First-principles data

[DFT-PBE] ordered Hf0.5Ti0.5O2(100) (I-4m2), 5.8 Å film: electron affinity (EA) = 3.94 eV
[DFT-PBE] WSSe, neutral selenium vacancy in a sheet, 36-atom cell (remark: doubtful): electron affinity (EA) = 4.58 eV
[HSEsol] CdPbSeTe(11-20) (P3m1), 4.6 Å film: electron affinity (EA) = 3.13 eV
[HSE06@PBE] ordered GeS0.2Te0.8(010) (Cm), 4.2 Å film: electron affinity (EA) = 3.76 eV